Computed values

Formula	Symmetry	System	Theory	Remark	Result
C	Fd-3m	interstitial W, in the lowest form on its migration path	r2SCAN	a rival form or path lies close; this method missed its lab check	minimum principal component of the elastic dipole tensor for q = 0 (positive = expansive) 42.7 eV; intermediate principal elastic dipole component, charge 0 (sign convention: positive = expansive) 58.2 eV; maximum eigenvalue of the elastic dipole tensor P_ij for q = 0 (positive = expansive) 104.1 eV
CuInP2S6 (monolayer, structure type CuInP2S6)	-	+1% equibiaxial strain, geometry optimization from a polar initial guess, dipole moment upward	LDA	the same calculation in r2SCAN+rVV10 missed its lab check	height of the mobile cation above the layer's middle 1.362 Å
gaseous ReO(NMe2)⁺	-	quartet, cation of: (dimethylamido)oxorhenium	PBE0-D3(BJ)//ωB97X-D3(BJ)	the doublet is spin-contaminated, so the true gap may differ much	ΔE_elec (doublet − quartet) 0.43 eV
zinc-blende GaSb	F-43m	Cu(Ga) defect, best-case growth conditions for incorporation, μ_Cu = -0.02 eV and μ_Ga = -0.42 eV with the elemental standard states as zero	r²SCAN+rVV10 with HSE06 band edges	an unsure finite-size correction; not checked against measurements	E_form at the VBM (q = 0) 1.16 eV; E_form at the VBM (q = -1) 1.29 eV; E_form at the VBM (q = -2) 1.58 eV; midgap formation energy 0.70 eV